compound & case & functional & relative energy E_rel (reference: R3m structure) [meV atom⁻¹] \\
\hline
moissanite-6H (SiC) & started as P63mc & DFT (PBEsol) & -0.71 \\